First-principles data

wurtzite aluminum nitride, N-site Sb, charge -1, spin 1/2, about Cs symmetry, nucleus: Al with 4 N at 1.86 to 1.90 Å, 4.92 Å from the atom with the most spin, mean of 2 alike by r²SCAN on HSE06 geometries (remark: the sign means little, as η is near 1) → ²⁷Al C_Q -2.28 MHz
alpha-aluminium oxide [R-3c], F–F defect pair (F_O–F_O), charge -1, spin 1/2, about C1 symmetry, nucleus: Al with 5 O at 1.89 to 2.07 Å, 2.61 Å from the atom with the most spin by HSE06 (remark: this charge is never the stable one) → ²⁷Al C_Q -8.40 MHz, nuclear quadrupole coupling asymmetry η 0.49, spin density integrated over the atom's Voronoi cell 0.186 electrons, s-projected spin magnetization within the atom's PAW sphere 0.062 electrons, p contribution to the site's PAW-sphere spin magnetisation 0.045 electrons, d-projected spin magnetization within the atom's PAW sphere 0.009 electrons